Compound & System & Functional & Remark & Result \\
\hline
first intermediate species in the mechanism by which HF$_2$⁻ splits the Si–Ge linkage of SiH$_2$(GeH$_3$)–GeH$_3$ (a molecular cluster model of SiGe) in water & no further explicit waters, etchant at 1 mol/L, associative path; at this point: adduct & B3LYP-D4/C-PCM & - & Si-Ge distance (bond to the leaving group) 2.394 Å; Si-F distance (new bond) 1.768 Å; angle between the new bond and the bond to the leaving group 95 degrees \\
SiCl$_4$ adsorbed on a silicon-terminated Mo$_3$Si(110) slab precovered with 8.9 carbon atoms per nm² & lateral cell area: 1.35 nm² & rev-vdW-DF2 & this method missed its lab check on clean surfaces; the surface itself rearranges; may include a further rebuilding of the surface & adsorption energy (negative if bound) -0.44 eV; change in adsorption energy from the clean surface (positive if weaker) -0.01 eV \\
tetragonal P4mm BaTiO$_3$(001) ferroelectric capacitor with Pt(001) electrodes under short-circuit boundary conditions & 17-cation-plane film, BaO-ended, fcc Pt epitaxially strained to the film, abrupt interfaces, one polar domain, outermost cation layer at the top interface 100 % Pb, negative bound charge at the top interface & LDA on r²SCAN+rVV10 geometries & the same calculation in HSE06 missed its lab check & electron barrier (interface that the polarization points away from) 0.64 eV; electron barrier (interface that the polarization points toward) 0.85 eV; hole barrier (interface that the polarization points away from) 1.15 eV; hole barrier (interface that the polarization points toward) 0.93 eV \\
H-saturated diamond(100)-(2×1) dimer rows, one H per dimer atom & etch step (*C)2(*CH)CH + H(g) → (*C)(*CH)CH2 + *C• (H• breaking the C-C back bond), A = 1.01 nm² per surface cell & RPBE//r²SCAN+rVV10 & not checked against measurements & adsorption energy before reaction (negative if bound) 0.08 eV; reaction energy (from the separated reactants to the product) 0.82 eV \\